r2SCAN, from the optical spectrum gives Sr3CaTl2N2 [Amm2] a Drude plasma energy ħω_p of 2.76 eV.
r2SCAN, from the optical spectrum gives BaMgPt [Pnma] (wavelength: 633, thickness: 10) a Drude plasma energy ħω_p of 3.24 eV.
r2SCAN, from the optical spectrum predicts that Sr2AgSi3 [Fmmm] has a Drude plasma energy ħω_p of 1.55 eV.
r2SCAN, from the optical spectrum predicts that LiAuGe [F-43m, no. 216] has a Drude plasma energy ħω_p of 7.40 eV.
r2SCAN, from the optical spectrum predicts that Au9Cd2 [P-1] has a Drude plasma energy ħω_p of 8.09 eV.
r2SCAN+rVV10, from the optical spectrum predicts that TaSiC2 [P3m1, no. 156] has a Drude plasma energy ħω_p of 3.61 eV.
r2SCAN+rVV10, from the optical spectrum gives Th2Pd2Se [I4/mmm, no. 139] (wavelength: 633, thickness: 10) a Drude plasma energy ħω_p of 3.74 eV.
r2SCAN, from the optical spectrum predicts that Th2Pd [I4/mcm, no. 140] has a Drude plasma energy ħω_p of 3.89 eV.